{"formula": "tetragonal HfSiO4", "sg": "I4_1/amd", "case": "N-N pair (N(O)–N(O))", "xc": "r²SCAN", "association energy ((N(O)–N(O))[2+] from N(O)[+] + N(O)[+], positive means attraction) [eV]": 2.88, "association energy ((N(O)–N(O))[+] from N(O)[0] + N(O)[+], positive means attraction) [eV]": 2.22, "association energy ((N(O)–N(O))[0] from N(O)[0] + N(O)[0], positive means attraction) [eV]": 1.07, "association energy ((N(O)–N(O))[2-] from N(O)[-] + N(O)[-], positive means attraction) [eV]": -0.37}
{"formula": "monoclinic SnHg2S2Br2(001) surface", "sg": "P2_1/c", "case": "S termination above Hg, Hg (out of HgBr2) and S, from the bulk band edges", "xc": "r2SCAN+rVV10", "ionization potential [eV]": 6.00}
{"formula": "trigonal Cu2BaGeS4(10-10) surface", "sg": "P3_121", "case": "S termination above Ge, from the bulk band edges", "xc": "r²SCAN", "ionization potential [eV]": 4.77}
{"formula": "monoclinic Ba2PdAs2O8(001) surface", "sg": "C2/m", "case": "O termination above O and Ba", "xc": "r²SCAN", "tensile surface stress τ averaged over in-plane directions [N/m]": 0.7}